Computed values

Calculations on the Cu₈Co(0 0 1) surface (space group #139) (3.6 Å film) with r2SCAN+rVV10 yield a spin polarization ratio near the Fermi energy of -17.13 % and a largest local magnetic moment (spin contribution) of 1.994 μ_B. With DFT (r2SCAN), we obtain for Rh substituting for Co in MnCo2Sn (space group Fm-3m) (1 in 16) (remark: doubtful: the average over energy may be far from the value at the Fermi level itself, and can even change the other way) a spin polarization ratio near the Fermi energy of -0.55 %. With DFT (PBEsol), we obtain for the neutral vanadium vacancy (Vac_V) in Ga₄V₂Ca (space group #139) (28-atom cell) (remark: doubtful) a spin polarization ratio near the Fermi energy of -0.69 %, a cell spin magnetic moment of 3.683 μ_B and a largest local magnetic moment (spin contribution) of 1.598 μ_B. Calculations on a Sn atom occupying an Al lattice site (Sn_Al) in AlFeMnV (space group #216) (1 in 8) with DFT (r2SCAN) (remark: doubtful: the cells may be in different spin or electronic states, so their differences needn't come from the stated change) yield a spin polarization ratio near the Fermi energy of -76.73 % and a largest local magnetic moment (spin contribution) of 1.584 μ_B. With DFT (r2SCAN), we obtain for Ge substituting for Cu in CuAl2O4 (space group Fddd) (1 in 4) a spin polarization ratio near the Fermi energy of -78.79 %, a cell spin magnetic moment of 1 μ_B and a largest local magnetic moment (spin contribution) of 0.325 μ_B. Calculations on the L12 Tl₃Tb(1 1 1) surface (5.4 Å film) with DFT (PBEsol) (remark: not the ground state) yield a spin polarization ratio near the Fermi energy of -72.36 % and a largest local magnetic moment (spin contribution) of 5.696 μ_B. With DFT (r2SCAN), we obtain for the Cu₇Co(0 1 0) surface (space group #11) (3.7 Å film) (remark: doubtful) a spin polarization ratio near the Fermi energy of -14.49 %. Calculations on the neutral Mo vacancy (V_Mo) (site 3 of 3) in Al₂PtCo₂Mo₃ (space group #6) (32-atom cell) with DFT (r2SCAN) yield a spin polarization ratio near the Fermi energy of -9.96 % and a largest local magnetic moment (spin contribution) of 1.958 μ_B. With DFT (PBEsol), we obtain for FeCo₂Ge (space group #221) (remark: doubtful) a spin polarization ratio near the Fermi energy of -54.46 %. With r2SCAN+rVV10, we obtain for a Cr atom occupying a Ta lattice site (Cr_Ta) (site 1 of 2) in 6R-tantalum diselenide (space group #160) (1 in 8) a spin polarization ratio near the Fermi energy of -1.40 %, a cell spin magnetic moment of 2.467 μ_B and a largest local magnetic moment (spin contribution) of 2.951 μ_B. With HISS, we obtain for a Mn atom occupying a Ti lattice site (Mn_Ti) (11-fold site) in Ti₆GeSi₂ (space group #157) (1 in 18) a spin polarization ratio near the Fermi energy of -11.34 %, a cell spin magnetic moment of 2.73 μ_B and a largest local magnetic moment (spin contribution) of 4.324 μ_B. Calculations on the GaPd₂Mn(1 0 0) surface (space group #139) (7.9 Å film) with hybrid DFT (HSE06) (remark: doubtful) yield a spin polarization ratio near the Fermi energy of -5.24 %. With rVV10, we obtain for a two-dimensional structure of SnVZrSe₆ (space group #8) (1 layer) (remark: doubtful) a spin polarization ratio near the Fermi energy of 52.58 %. With BLYP, we obtain for Ni3In (space group P63/mmc) (remark: doubtful: the average over energy may be far from the value at the Fermi level itself, and can even change the other way) a spin polarization ratio near the Fermi energy of -19.57 %. Calculations on a Te atom occupying a S lattice site (Te_S) (site 2 of 8) in Sn₂VMoS₈ (space group #156) (1 in 32) with HSE06+D3(BJ) (remark: doubtful: the average over energy may be far from the value at the Fermi level itself, and can even change the other way) yield a spin polarization ratio near the Fermi energy of 37.38 %. Calculations on an Au atom occupying a Pt lattice site (Au_Pt) in Cu₅Ni₃Pt₂ (space group #187) (16.7% Au) with DFT (r2SCAN) (remark: doubtful) yield a spin polarization ratio near the Fermi energy of -42.80 %.